Simulation summary

PBEsol ΔSCF on HSE06 geometries run on (100)-oriented orthorhombic Hf0.5Zr0.5O2 on amorphous SiO2, O atom (bonded to 1 H at 1.01 Å, 1 Si at 1.71 Å and 1 Zr at 2.25 Å; bonded to the added H; 0.4 Å into the amorphous SiO2 from the interface) at an O vacancy with added 2 H (charge +4; 0.4 Å into the amorphous SiO2 from the interface) in a stack (remark: atoms' shifts narrowly missed their lab check; one small model of the interface; the alloy is an ordered stand-in; the passivant doesn't stay bonded at the defect; includes this model's interface dipole) finished: core-level O 1s binding-energy shift (relative to the mean line inside the orthorhombic Hf0.5Zr0.5O2 without the defect) = 3.35 eV, initial-state part of the O 1s shift (relative to the mean line inside the orthorhombic Hf0.5Zr0.5O2 without the defect) = 2.23 eV, final-state (screening) part of the O 1s shift (relative to the mean line inside the orthorhombic Hf0.5Zr0.5O2 without the defect) = 1.12 eV
r²SCAN ΔSCF run on Mo(110)/amorphous Al2O3/Mo(110) with an excess of 6.2 O atoms nm⁻², O atom (bonded to 2 Al at 1.70 to 1.72 Å with an angle of 142°; 3.1 Å from the defect's centre; 2.7 Å into the amorphous Al2O3 from the electrode's outer plane) at Si on Mo's site (0.3 Å into the electrode from the electrode's outer plane) in a stack (remark: atoms' shifts narrowly missed their lab check; one small model of the interface; the stack has a lower, rebuilt form; the shift's zero is unsure by a few tenths of an eV) finished: core-level O 1s binding-energy shift (relative to the mean line 3 to 5.5 Å from the metal in the amorphous Al2O3 without the defect) = -1.70 eV
r²SCAN ΔSCF run on corundum (Al2O3), Y replacing Al paired with Ge replacing Al, charge -1, atom: O with 2 Al at 1.80 to 1.92 Å, 1 Y at 2.05 Å and 1 Ge at 2.16 Å, 2.0 Å from the defect (remark: such values missed their lab check) finished: core-level O 1s binding-energy shift (relative to the perfect crystal) = -1.37 eV, initial-state part of the O 1s shift (relative to the perfect crystal) = -0.89 eV, final-state (screening) part of the O 1s shift (relative to the perfect crystal) = -0.48 eV
r²SCAN ΔSCF on HSE06 geometries run on amorphous HfO2 on amorphous Al2O3, O atom (bonded to 1 Al at 1.95 Å and 3 Hf at 2.15 to 2.25 Å; 4.5 Å from the defect's centre; 1.2 Å into the amorphous HfO2 from the interface) at interstitial H (charge -1; 3.5 Å into the amorphous HfO2 from the interface) in a stack (remark: atoms' shifts narrowly missed their lab check; one small model of the interface; includes a wider rearrangement of the stack) finished: core-level O 1s binding-energy shift (relative to the same atom without the defect) = -0.16 eV
r²SCAN ΔSCF on r²SCAN+rVV10 geometries run on fluorine-terminated m-HfO2(001) with a bridging F density of 7.6 nm⁻², O atom (bonded to C, and to Hf of the surface) of intact adsorbed CO2, 0.95 nm⁻² coverage (remark: not checked against measurements; one of several forms of this termination; the surface is metastable, as it has a lower form) finished: core-level O 1s binding-energy shift (relative to O bonded to C in gaseous CO2) = -0.32 eV, initial-state part of the O 1s shift (relative to O bonded to C in gaseous CO2) = 1.33 eV, final-state (screening) part of the O 1s shift (relative to O bonded to C in gaseous CO2) = -1.65 eV
PBEsol ΔSCF on r²SCAN geometries run on zinc-blende InP, O replacing P paired with C replacing P, charge 0, atom: O with 3 In at 2.21 Å, part of the defect (remark: such values missed their lab check; one k-point can split like atoms by about 0.3 eV) finished: core-level O 1s binding-energy shift (relative to O on P's site at charge +1) = -0.62 eV
PBEsol ΔSCF on r²SCAN geometries run on α-quartz SiO2, Na interstitial paired with Al replacing Si, charge 0, atom: O with 1 Si at 1.59 Å, 1 Al at 1.76 Å and 1 Na at 2.16 Å, 1.8 Å from the defect (remark: such values missed their lab check) finished: core-level O 1s binding-energy shift (relative to the perfect crystal) = -0.90 eV
HSE06 ΔSCF on r²SCAN geometries run on amorphous 4:1:1 indium-gallium-zinc oxide, O atom (of a hydroxyl; neighbours In at 2.20 Å (which has 6 O), In at 2.32 Å (6 O); H at 0.980 Å; 0.98 Å from the defect) at interstitial H (charge -1; as a hydroxyl; nearest metals In at 2.5 Å, In at 2.7 Å, In at 2.8 Å, In at 3.2 Å and In at 3.3 Å) (remark: a learned potential made the glass; metals trap two of the electrons, and in HSE06 such forms are almost never as stable as charge +1; includes a lasting rearrangement of the glass; without the cell's charged background, about 0.2 eV higher per unit of positive charge) finished: core-level O 1s binding-energy shift (relative to its element's mean in the defect-free film) = 0.46 eV
HSE06 ΔSCF on r²SCAN geometries run on amorphous 5:1:6 indium-gallium-zinc oxide, O atom (neighbours Zn at 1.90 Å (which has 3 O), Zn at 1.95 Å (4 O), Zn at 1.98 Å (4 O), Zn at 2.09 Å (4 O); 2.61 Å from the defect) at an O vacancy (charge +2; the missing O was bonded to 2 In and 2 Zn; nearest metals Zn at 2.1 Å, In at 2.2 Å, In at 2.6 Å, Zn at 2.8 Å and Zn at 3.1 Å) (remark: not checked against measurements; a learned potential made the glass; without the cell's charged background, about 0.2 eV higher per unit of positive charge) finished: core-level O 1s binding-energy shift (relative to its element's mean in the defect-free film) = 0.83 eV
HSE06 ΔSCF on r²SCAN geometries run on amorphous In-Ga-O with In:Ga = 3:1, O atom (neighbours In at 2.12 Å (which has 5 O), In at 2.16 Å (5 O), In at 2.27 Å (5 O), In at 2.34 Å (4 O); 3.14 Å from the defect) at an O vacancy with one H 2.3 Å away (charge -1; as H on metal; the missing O was bonded to 4 In; the metals nearest to the vacant site are Ga at 1.6 Å, In at 2.2 Å, In at 2.3 Å, In at 2.6 Å and In at 3.7 Å) (remark: not checked against measurements; a learned potential made the glass; it may ionize in a larger cell; metals trap two of the electrons, and in HSE06 such forms are almost never as stable as charge +1; without the cell's charged background, about 0.2 eV higher per unit of positive charge) finished: core-level O 1s binding-energy shift (relative to its element's mean in the defect-free film) = 0.08 eV
HSE06 ΔSCF on r²SCAN geometries run on amorphous In-Ga-O with In:Ga = 1:5, O atom (neighbours Ga at 1.84 Å (which has 5 O), Ga at 1.88 Å (4 O), Ga at 2.05 Å (4 O); 2.45 Å from the defect) at an O vacancy with one H 2.2 Å away (charge -1; as H on metal; the missing O was bonded to 3 Ga; the metals nearest to the vacant site are Ga at 1.5 Å, Ga at 1.6 Å, Ga at 2.2 Å, In at 3.2 Å and Ga at 3.4 Å) (remark: not checked against measurements; a learned potential made the glass; metals trap two of the electrons, and in HSE06 such forms are almost never as stable as charge +1; without the cell's charged background, about 0.2 eV higher per unit of positive charge) finished: core-level O 1s binding-energy shift (relative to its element's mean in the defect-free film) = -0.15 eV
HSE06 ΔSCF run on amorphous Al2O3 on amorphous InGa3Zn2O8, O atom (bonded to 1 S at 1.50 Å and 1 Zn at 2.04 Å with an angle of 128°; bonded to the added S; 1.5 Å into the amorphous InGa3Zn2O8 from the interface) at an O vacancy with added S (charge +6; 0.3 Å into the amorphous InGa3Zn2O8 from the interface) in a stack (remark: atoms' shifts narrowly missed their lab check; one small model of the interface; includes a wider rearrangement of the stack; an unsure alignment; atoms move off their sites; the passivant doesn't stay bonded at the defect) finished: core-level O 1s binding-energy shift (relative to the mean line inside the amorphous InGa3Zn2O8 without the defect) = 2.04 eV
PBEsol ΔSCF on HSE06 geometries run on a-Al2O3 on a-In3GaZn2O8, O atom (bonded to 3 Al at 1.76 to 1.91 Å; 2.7 Å from the defect's centre; 4.2 Å into the amorphous Al2O3 from the interface) at an O vacancy with added F (charge +1; 1.8 Å into the amorphous Al2O3 from the interface) in a stack (remark: atoms' shifts narrowly missed their lab check; one small model of the interface; includes a wider rearrangement of the stack) finished: core-level O 1s binding-energy shift (relative to the same atom without the defect) = 0.69 eV, initial-state part of the O 1s shift (relative to the same atom without the defect) = 0.65 eV, final-state (screening) part of the O 1s shift (relative to the same atom without the defect) = 0.04 eV
HSE06 ΔSCF run on a-SiO2 on a-InGaZnO4, O atom (bonded to 1 N at 1.47 Å, 1 Ga at 1.93 Å and 1 In at 2.25 Å; bonded to the added N; 1.6 Å into the amorphous InGaZnO4 from the interface) at an O vacancy with added N (charge +1; 0.3 Å into the amorphous InGaZnO4 from the interface) in a stack (remark: atoms' shifts narrowly missed their lab check; one small model of the interface; includes a wider rearrangement of the stack) finished: core-level O 1s binding-energy shift (relative to the mean line inside the amorphous InGaZnO4 without the defect) = 1.58 eV
HSE06 ΔSCF run on HfO2/SiO2 on Si0.75Ge0.25(001) strained to Si, O atom (bonded to 2 Si at 1.66 Å with an angle of 157°; 1.4 Å from the defect's centre; 0.3 Å into the Si0.75Ge0.25 from the Si0.75Ge0.25/SiO2 interface at the channel's upper face) at a Si vacancy (charge -2; 1.7 Å into the Si0.75Ge0.25 from the Si0.75Ge0.25/SiO2 interface at the channel's upper face) in a stack (remark: atoms' shifts narrowly missed their lab check; one small model of the interface; the alloy is an ordered stand-in; atoms move off their sites) finished: core-level O 1s binding-energy shift (relative to the same atom without the defect) = -0.88 eV
r²SCAN ΔSCF on HSE06 geometries run on a-Al2O3 on a-InGaZn4O7, O atom (bonded to 3 Al at 1.73 to 2.01 Å; 1.4 Å from the defect's centre; 2.3 Å into the amorphous Al2O3 from the interface) at an O vacancy with added 2 H (charge +2; 1.4 Å into the amorphous Al2O3 from the interface) in a stack (remark: atoms' shifts narrowly missed their lab check; one small model of the interface; includes a wider rearrangement of the stack) finished: core-level O 1s binding-energy shift (relative to the mean line inside the amorphous Al2O3 without the defect) = 0.57 eV
HSE06 ΔSCF on r²SCAN geometries run on amorphous 2:1:3 indium-gallium-zinc oxide, O atom (neighbours Zn at 1.90 Å (which has 4 O), Ga at 1.92 Å (4 O), Zn at 1.96 Å (4 O), In at 2.27 Å (6 O); 2.8 Å from the defect) at an O vacancy (charge +2; the missing O was bonded to 2 In and 1 Zn; nearest metals Zn at 2.4 Å, Zn at 2.6 Å, In at 2.7 Å, In at 3.0 Å and In at 3.1 Å) (remark: not checked against measurements; a learned potential made the glass; without the cell's charged background, about 0.2 eV higher per unit of positive charge) finished: core-level O 1s binding-energy shift (relative to its element's mean in the defect-free film) = 0.75 eV
r²SCAN ΔSCF on HSE06 geometries run on GeO2 on Ge(001), O atom (bonded to 1 Ge at 1.65 Å; 0.0 Å from the defect's centre; 5.1 Å into the amorphous GeO2 from the interface) at an O dangling bond (backed by one Ge) (charge -1; 5.1 Å into the amorphous GeO2 from the interface) in a stack (remark: atoms' shifts narrowly missed their lab check; one small model of the interface) finished: core-level O 1s binding-energy shift (relative to the mean line inside the amorphous GeO2 without the defect) = -3.86 eV
LAK ΔSCF on r²SCAN geometries run on amorphous Ga-Zn oxide (Ga:Zn = 2:1), O atom (of a hydroxyl; neighbours Ga at 2.00 Å (which has 5 O), Ga at 2.14 Å (5 O), Zn at 2.15 Å (4 O); H at 0.976 Å; 0.98 Å from the defect) at interstitial H (charge -1; as a hydroxyl; nearest metals Ga at 2.5 Å, Zn at 2.6 Å, Ga at 2.7 Å, Zn at 2.7 Å and Zn at 2.9 Å) (remark: a learned potential made the glass; metals trap two of the electrons; includes a lasting rearrangement of the glass; without the cell's charged background, about 0.2 eV higher per unit of positive charge) finished: core-level O 1s binding-energy shift (relative to its element's mean in the defect-free film) = 0.57 eV
PBEsol ΔSCF on HSE06 geometries run on Si0.75Ge0.25(110)/SiO2 heterostructure with the Si0.75Ge0.25 epitaxially strained to Si, O atom (bonded to 1 Si at 1.60 Å and 1 P at 1.60 Å with an angle of 148°; bonded to the added P; 3.0 Å into the amorphous SiO2 from the interface) at a Si dangling bond (backed by three O) with P in place of the Si (charge 0; 4.3 Å into the amorphous SiO2 from the interface) in a stack (remark: atoms' shifts narrowly missed their lab check; one small model of the interface) finished: core-level O 1s binding-energy shift (relative to the mean line inside the amorphous SiO2 without the defect) = -0.06 eV, initial-state part of the O 1s shift (relative to the mean line inside the amorphous SiO2 without the defect) = 0.27 eV, final-state (screening) part of the O 1s shift (relative to the mean line inside the amorphous SiO2 without the defect) = -0.33 eV
HSE06 ΔSCF on r²SCAN geometries run on amorphous In-Zn oxide (In:Zn = 1:3), O atom (of a hydroxyl; neighbours Zn at 2.04 Å (which has 4 O), Zn at 2.14 Å (5 O), In at 2.21 Å (6 O); H at 1.015 Å; 1.01 Å from the defect) at interstitial H (charge -1; as a hydroxyl; nearest metals Zn at 2.3 Å, Zn at 2.5 Å, Zn at 2.7 Å, In at 2.7 Å and In at 2.7 Å) (remark: a learned potential made the glass; it may ionize in a larger cell; metals trap two of the electrons, and in HSE06 such forms are almost never as stable as charge +1; without the cell's charged background, about 0.2 eV higher per unit of positive charge) finished: core-level O 1s binding-energy shift (relative to its element's mean in the defect-free film) = 0.84 eV
HSE06 ΔSCF on r²SCAN geometries run on HfSiO4 (space group I41/amd), P on Si's site next to P on Si's site, charge 0, atom: O with 1 P at 1.55 Å and 2 Hf at 2.22 to 2.34 Å, 1.5 Å from the defect (remark: such values missed their lab check) finished: core-level O 1s binding-energy shift (relative to the perfect crystal) = 1.20 eV
LAK ΔSCF on r²SCAN geometries run on amorphous In-Ga-Zn oxide (In:Ga:Zn = 3:2:1), O atom (neighbours Zn at 1.98 Å (which has 4 O), In at 2.11 Å (5 O), In at 2.24 Å (5 O), In at 2.26 Å (5 O); 2.55 Å from the defect) at an O vacancy holding one H (charge -1; as H on metal; the missing O was bonded to 1 In, 1 Ga and 2 Zn; nearest metals Ga at 1.8 Å, Zn at 2.1 Å, In at 2.4 Å, Zn at 2.7 Å and Ga at 3.2 Å) (remark: not checked against measurements; a learned potential made the glass; it may ionize in a larger cell; metals trap two of the electrons, and in HSE06 such forms are almost never as stable as charge +1; without the cell's charged background, about 0.2 eV higher per unit of positive charge) finished: core-level O 1s binding-energy shift (relative to its element's mean in the defect-free film) = 0.01 eV
r²SCAN ΔSCF run on amorphous In-Zn oxide (In:Zn = 5:1), O atom (of a hydroxyl; neighbours In at 2.23 Å (which has 6 O), In at 2.26 Å (5 O), In at 2.28 Å (5 O); H at 0.984 Å; 0.98 Å from the defect) at interstitial H (charge +1; as a hydroxyl; nearest metals In at 2.4 Å, In at 2.6 Å, Zn at 2.8 Å, In at 2.8 Å and In at 2.8 Å) (remark: a learned potential made the glass; without the cell's charged background, about 0.2 eV higher per unit of positive charge) finished: core-level O 1s binding-energy shift (relative to its element's mean in the defect-free film) = 1.95 eV